Simulation summary

DFT-HSE06 gives Pd on Zr's site in monoclinic ZrO2 in P21/c (charge +2, spin 1, about C1 symmetry, nucleus: O with 1 Pd at 1.99 Å and 2 Zr at 2.33 to 2.45 Å, with the most spin) (remark: a lower, rearranged state exists) an isotropic part of the ¹⁷O hyperfine tensor of -31.3 MHz, a ¹⁷O dipolar hyperfine coupling T (A∥ = a_iso + 2T) of -62.1 MHz, a ¹⁷O quadrupolar coupling constant C_Q of -12.0 MHz, a η of 0.79, a Voronoi spin population of the atom of 0.887 electrons and an atomic s spin population ρ_s (PAW sphere) of 0.014 electrons. DD-PBE0 on HSE06 geometries gives the carbon-zinc pair (CAl–ZnAl) in alpha-Al2O3 (charge -1, spin 1/2, about C1 symmetry, nucleus: O with 1 C at 1.36 Å, 1 Zn at 2.02 Å and 2 Al at 2.06 to 2.15 Å, 1.36 Å from the atom with the most spin) an isotropic part of the ¹⁷O hyperfine tensor of -17.2 MHz, a ¹⁷O dipolar hyperfine coupling T (A∥ = a_iso + 2T) of -14.4 MHz, a ¹⁷O quadrupolar coupling constant C_Q of -9.23 MHz and a Voronoi spin population of the atom of 0.070 electrons.